Simulation summary

Q: What does LAK on r²SCAN geometries give for an In atom (bonded to 5 O and 1 H; to 6 O without the defect; 1.95 Å from the defect) at an O vacancy holding one H (charge +1; as H on metal; the missing O was bonded to 3 In and 1 Ga; nearest metals In at 1.9 Å, In at 2.1 Å, Ga at 2.4 Å, In at 2.4 Å and Ga at 3.3 Å) in amorphous InGaZnO4 (a-InGaZnO4) (remark: such values missed their lab check, which had only other elements; a learned potential made the glass; includes a lasting rearrangement of the glass)?
A: The quadrupole coupling C_Q of ¹¹⁵In is 225 MHz.

Q: What does LAK on r²SCAN geometries give for an In atom (bonded to 6 O; 2.83 Å from the defect) at interstitial H (charge +1; as a hydroxyl; nearest metals In at 2.7 Å, In at 2.7 Å, In at 2.8 Å, In at 3.1 Å and In at 3.3 Å) in amorphous In2O3 (remark: such values missed their lab check, which had only other elements; a learned potential made the glass; includes a lasting rearrangement of the glass; the sign means little, as η is near 1)?
A: The quadrupole coupling C_Q of ¹¹⁵In is 119 MHz.